Simulation summary

| formula | space group | case | method | result |
|---|---|---|---|---|
| Mg₂Cd₂TeSe₃ | C2, No. 5 | conduction-band electrons | r²SCAN + spin-orbit coupling | Seebeck coefficient at 900 K (doping 1e+18 per cm³) -418 μV/K; Seebeck coefficient at 900 K (doping 1e+19 per cm³) -228 μV/K; Seebeck coefficient at 900 K (doping 1e+20 per cm³) -83 μV/K |
| double perovskite Ca₂MgTeO₆ | - | conduction-band electrons | r²SCAN + spin-orbit coupling | Seebeck coefficient at 300 K (doping 1e+18 per cm³) -423 μV/K; Seebeck coefficient at 300 K (doping 1e+19 per cm³) -231 μV/K; Seebeck coefficient at 300 K (doping 1e+20 per cm³) -80 μV/K |